Simulation summary

ZrCp(NMe2)3 adsorbed on amorphous Si3N4 with 4.3 NH2 and 4.3 NH per nm², intact molecule, surface coverage 0.86 nm^-2 by r2SCAN+rVV10 (remark: partly dissociated, with a bond stretched by over 18%; one small patch, and a learned potential made the glass; the surface is metastable, as it has a lower form; a bond of the surface opens) => deformation energy of the substrate 2.67 eV, E(adsorbate in adsorbed geometry) − E(relaxed free adsorbate) 1.97 eV, interaction energy (E$_{int}$) of the distorted fragments, adsorbate and surface -6.24 eV, nonlocal dispersion contribution to the adsorption energy -0.87 eV
1,3-cyclohexadiene overlayer on ruthenium(10$\bar{1}$5), 1.35 nm² cell, chd: 1,3-cyclohexadiene by r2SCAN+rVV10//rev-vdW-DF2 (remark: not checked against measurements) => average chemisorption or physisorption energy per adsorbate at 0.7 per nm², negative if bound -3.44 eV, average chemisorption or physisorption energy per adsorbate at 1.5 per nm², negative if bound -3.21 eV, average chemisorption or physisorption energy per adsorbate at 3.0 per nm², negative if bound -2.83 eV
the gas-phase ion-pair formation e⁻ + CH2FCF3 → CF3CHF⁺ + H⁻ + e⁻, parent molecule: 1,1,1,2-tetrafluoroethane by B2GP-PLYP-D3(BJ)//ωB97X-D3(BJ) (remark: not checked against measurements) => thermochemical threshold E$_{th}$(0 K) 13.38 eV
Cd$_{2}$Lu (space group P6/mmm), r²SCAN geometry by r2SCAN meta-GGA (remark: the lattice has imaginary phonons at 295 K in one or more functionals) => ρ₀λ product along a (constant mean free path approximation) 13.2 ×10⁻¹⁶ Ω m², c-axis ρ₀λ figure of merit in the constant-mean-free-path approximation 7.57 ×10⁻¹⁶ Ω m², resistivity × mean free path (constant MFP, based on direction-averaged conductivity) 10.6 ×10⁻¹⁶ Ω m²
clean Si(100) surface with the p(2×2) buckled-dimer reconstruction, one impact of a neutral 25 eV H atom, impact along the surface normal, target point offset 0.1 Å from the highest Si, lateral distances 0.10 Å to top Si and 1.82 Å to subsurface Si (1.4 Å deep), substrate temperature 0 K by PBEsol molecular dynamics (remark: not checked against measurements; the pseudopotentials make the closest collision's repulsion too low; one trajectory, not a mean) => number of the slab's bonds left broken (between the atoms that remain, after relaxing) 0.00
low-density amorphous structure of InGaZnO$_{4}$ at 5.53 grams per cubic centimetre, Ga atom (bonded to 4 O; 3.67 Å from the defect) at interstitial H (charge -1; as H on metal; nearest metals Zn at 1.6 Å, Zn at 1.7 Å, In at 3.2 Å, In at 3.4 Å and Zn at 3.4 Å) by LAK on r2SCAN geometries (remark: such values missed their lab check; a learned potential made the glass; usually not the lowest form at this charge) => ⁷¹Ga quadrupolar coupling constant C_Q -22.9 MHz
hydrogenated amorphous carbon with 36 atomic percent hydrogen (simulated as C$_{96}$H$_{54}$), one triplet O2 molecule, at the minimum-energy site of one simulation cell, centre 2.58 Å from the closest atom of the guest-free glass, closest contact O···H = 2.51 Å by r2SCAN on r2SCAN+rVV10 geometries (remark: not checked against measurements; the glass is a bond-switching model; the search can miss sites where the gas takes an electron or reacts) => energy of solution from the gas phase (negative if energetically favourable) -0.13 eV
acid hydrolysis of the Si-O bond in Si(OCH$_{2}$CH$_{3}$)$_{3}$-OCH$_{2}$CH$_{3}$ by aqueous H$_{3}$O⁺, 3 extra explicit H2O, [etchant] = 1 M, associative pathway by ωB97M-V/SMD//B3LYP-D4 (remark: this method missed its lab check; the change with temperature is unreliable; probably too high, as the hydronium must stay beside the bond) => effective activation Gibbs energy at 80 °C (maximum rise above the lowest preceding minimum, reactants included) 89.7 kJ/mol, log10 of the per-bond transition state theory rate in s⁻¹ at 80 °C in 1 M etchant -0.4, effective activation Gibbs energy at 160 °C (maximum rise above the lowest preceding minimum, reactants included) 105.7 kJ/mol, log10 of the per-bond transition state theory rate in s⁻¹ at 160 °C in 1 M etchant 0.2
atomic nitrogen incorporated interstitially just below the (100)-oriented Ir surface, N coverage of 1.7 atoms/nm², most favorable site 2.15 to 4.3 Å beneath the surface by rev-vdW-DF2 (remark: the real surface reconstructs, unlike this one) => ν$_{min}$(N) (lowest of 3 modes, fixed host) 693 cm-1, wavenumber ν̃ of the second highest of three localised nitrogen vibrations in a static lattice 703 cm-1, N vibrational frequency (highest of three modes, frozen lattice) 719 cm-1
gas-phase ion-pair formation e⁻ + Se(SiMe3) → Se⁻ + SiMe3⁺ + e⁻ by PBE0-D3(BJ)//ωB97X-D3(BJ) (remark: not checked against measurements) => thermochemical threshold E$_{th}$(0 K) 7.68 eV
amorphous HfO2 with 6.7 OH per nm², C atom (bonded to 3 H and Al; 0.2 Å below the adsorbate-free surface's top heavy atom) of intact adsorbed AlMe2(OiPr), coverage 0.84 per nm² by r2SCAN ΔSCF on r2SCAN+rVV10 geometries (remark: not checked against measurements; one small patch, and a learned potential made the glass) => shift in C 1s binding energy from that of C bonded to 3 H and Al in dimethylaluminum isopropoxide (DMAI) vapor -1.78 eV, initial-state part of the C 1s shift (relative to C bonded to 3 H and Al in gaseous AlMe2(OiPr)) -0.53 eV, final-state (screening) part of the C 1s shift (relative to C bonded to 3 H and Al in gaseous AlMe2(OiPr)) -1.25 eV
LiNbO3-type lithium tantalate, substitutional hafnium impurity at the lithium site (HfLi), Δμ$_{i}$ = 0 for all elements, relative to the elemental phases by r2SCAN with HSE06 band edges (remark: not checked against measurements) => midgap formation energy -4.68 eV, most stable charge state with the Fermi level at midgap 3 e